Simulation summary

With PET-OMat-S (machine-learned potential), we obtain for In$_2$O$_6$Zn$_3$ (R3m) a mean atomic volume of 13.3 Å3/atom.

With GGA-PBEsol, we obtain for SnGe4C (I-4m2) (at 1 GPa) an electronic density of states near the Fermi level (within about 0.2 eV) of 0.249 states/eV per atom.

With MS0, we obtain for AlGaNP (Pmc2$_1$) (under 9 GPa) a mean atomic volume of 14.2 Å3/atom.

With GGA-PBEsol, we obtain for Ta2Ti2GeSi (P4mm) (+1.5% shear strain between [110] and [001]) a computed band gap of 0.00 eV.

Calculations on ZrSnSe2Te2 (C2/m) with GGA-PBEsol yield an electronic density of states near the Fermi level (within about 0.2 eV) of 0.415 states/eV per atom, a shear modulus (VRH average) of 16.96 GPa, a Young's modulus E in the Hill approximation of 44.16 GPa, an isotropic Poisson ratio (VRH) of 0.302, a speed of sound (longitudinal, polycrystalline) of 3.117 km s⁻¹ and a transverse sound velocity v$_t$ of the polycrystalline aggregate of 1.661 km s⁻¹.

With MACE-MPA-0 (machine-learned potential), we obtain for BaGa$_4$O$_8$Sr (P-31m) a mean atomic volume of 15.2 Å3/atom.

With HISS, we obtain for AlGaTaTi (Pmmm) a B$_0$ of 155 GPa.

Calculations on PdRh (R-3m) with rSCAN yield an electronic density of states near the Fermi level (within about 0.2 eV) of 1.663 states/eV per atom, an average v$_F$ of 3.824 10⁵ m/s, an unscreened plasma energy averaged over polarisation directions of 7.605 eV, an in-plane Drude plasma frequency of 7.594 eV, an intraband plasma energy for polarisation parallel to the c axis of 7.627 eV and a direction-averaged ρλ of 4.211 10⁻¹⁶ Ω m².

With LAK, we obtain for Ga4BSb5 (Imm2) (remark: doubtful) an electron effective mass m* of 0.07 m_0.

With r²SCAN, we obtain for CdCu$_4$ (I4/m) a mean atomic volume of 13.1 Å3/atom.

With r²SCAN, we obtain for beta-NOTa (P2$_1$/c) (+1% isotropic strain within the (001) plane) a longest Ta bond length in the first coordination shell of 2.184 Å and an ε$_{zz}$ (z normal to the (001) plane) of -0.724 %.

With r²SCAN, we obtain for chalcopyrite silver aluminium selenide (+2% strain along [001], no Poisson relaxation) (remark: without LO-TO splitting) a top zone-centre optical mode of 351 1/cm.

With SevenNet-l3i5 (machine-learned potential), we obtain for Ge$_5$Pt$_4$Si$_3$ (P-43m) a ΔE$_f$ of -0.38 eV/atom.

With EAM (force field), we obtain for TaTi$_2$W$_2$ (I4/mmm) a B$_0$ of 180 GPa.

Calculations on MgHg2Zn2O5 (R3m) with SevenNet-l3i5 (machine-learned potential) yield a B$_0$ of 102 GPa.

Calculations on CrCu3Se4 (P-43m) with WC yield a computed band gap of 0.00 eV.

When Cd2Sb2O7 (Fd-3m) is measured, a = 10.18 Å (cubic, romeite type). With r²SCAN, we obtain for pyrochlore cadmium pyroantimonate a D$_{calc}$ of 7.058 g cm⁻³, a mean nearest-neighbour (NN) spacing of 2.040 Å, an a of 10.30 Å and an average of the 6 shortest interatomic distances from the Sb site of 1.969 Å.

Calculations on AsB$_4$PSb$_2$ (Amm2) with GGA-PBEsol yield a mean atomic volume of 15.1 Å3/atom.

With r²SCAN+D4, we obtain for Al$_2$Ga$_3$N$_2$P$_3$ (R3m) (remark: doubtful: it includes the strain energy of another functional's geometry) a ΔE$_f$ of -0.46 eV/atom.

Calculations on NbO$_8$ScSi$_2$ (I-4) with r²SCAN yield a mean atomic volume of 9.4 Å3/atom.

With rVV10, we obtain for SSe$_3$Te$_4$Zr$_4$ (Cm) (remark: doubtful) a β angle of the conventional unit cell of 91.66 degrees.

Calculations on AlCaIr$_2$Ta (I-4m2) with SOGGA11 yield a lowest optical phonon frequency at Γ (imaginary shown as negative) of 118.9 1/cm.

With PET-MAD-S 1.6 (machine-learned potential), we obtain for Ag$_2$AuBaZn (I4mm) a ΔE$_f$ of -0.34 eV/atom.

Calculations on MgS$_2$ (Pa-3) (+1% isotropic strain within the (001) plane) with PET-OMAD-S (machine-learned potential) yield a mean phonon thermal conductivity κ$_{ph}$ at a temperature of 300 K of 8.966 W/mK and an average lattice thermal conductivity of the isotopically pure crystal at 300 K of 9.135 W/mK.

With optB88-vdW, we obtain for CaLaCoCu (C2) an electronic density of states near the Fermi level (within about 0.4 eV) of 0.790 states/eV per atom.

With PET-MAD-S 1.6 (machine-learned potential), we obtain for InAlB2N4 (Pm) (-0.75% uniaxial strain along [001]) a mean atomic volume of 9.0 Å3/atom.

With r²SCAN, we obtain for Ca2RhPt3 (R-3m) (+6.75% shear strain between [1-100] and [0001]) a lowest optical phonon frequency at Γ (imaginary shown as negative) of 76.30 1/cm.

Calculations on Al$_3$Ni$_2$Ta (Cmmm) with GGA-PBEsol yield a mean atomic volume of 13.5 Å3/atom.

With HSE06, we obtain for VPd7 (Fm-3m) a B$_0$ of 178 GPa.

With r²SCAN+rVV10, we obtain for AgHg2AlTe4 (I-42m) a hole conductivity effective mass (directional harmonic mean) of 0.138 m_0.

Calculations on BMgN$_3$Sr$_2$ (P4/mmm) with MACE-MPA-0 (machine-learned potential) yield a mean atomic volume of 16.1 Å3/atom.

With HSE12s, we obtain for β-tin (uniaxial [100] strain of -1.2%) (remark: doubtful) an E$_{strain}$ of 0.854 meV/atom.